Calculated properties

Crystal	Symmetry	Case	Theory	Remark	Result	measured
In2ScN3	P3m1	(11-20) face, 5.2 Å thick	TASK	-	electron affinity 2.81 eV	-
Rh6MgSi4	P-6m2	-	r²SCAN+D3(BJ)	-	density of states within about 0.4 eV of the Fermi level 0.357 states/eV per atom	-
Fe2Co	P-3m1	(10-10) surface, 13.7 Å film	DFT-HSE06	-	density of states within about 0.2 eV of the Fermi level 0.221 states/eV per atom; spin polarisation near the Fermi level -26.28 %; largest spin moment on one atom 3.262 μB	-
Al2Ga2Ca	P4/nmm	(100) face, 6.4 Å thick	WC	doubtful: it includes the strain energy of another functional's geometry	surface energy 0.88 J/m2	-
GaRuMg2	P6_3/mmc	(10-10) face, 7.5 Å thick	optB88-vdW	-	density of states within about 0.2 eV of the Fermi level 0.469 states/eV per atom	-
MnRbFrF6	F-43m	(110) face, 6.3 Å thick	DFT-HSE06	-	largest spin moment on one atom 2.655 μB	-
PtNi3	R-3m	(11-20) surface, 6.5 Å film	MACE-MPA-0 (machine-learned potential)	-	surface energy 2.28 J/m2	-
Pd6PtCr	P4/mmm	gold at the platinum position (Au_{Pt}), 1 out of 4	DFT-r2SCAN	-	lattice constant a 5.517 Å; lattice constant c 3.928 Å; mean distance from the doped site to its 12 nearest neighbours 2.797 Å; change in volume per atom 0.456 %	-
BiSn3Te4	R-3m	-	DFT-PBEsol	-	density of states within about 0.2 eV of the Fermi level 0.524 states/eV per atom	-
Ag3Zr2	I4/mmm	(110) face, 4.7 Å thick	HSE03	-	calculated band gap 0.00 eV	-
rhombohedral As2Te3	-	2D form, number of layers: 2	MS2	-	calculated smallest direct gap 0.640 eV	bulk As2Te3 (C2/m): band gap = 1.0 eV (298 K)
Rh3Ir	I4/mmm	-	DFT-r2SCAN	-	density of states within about 0.4 eV of the Fermi level 1.161 states/eV per atom	-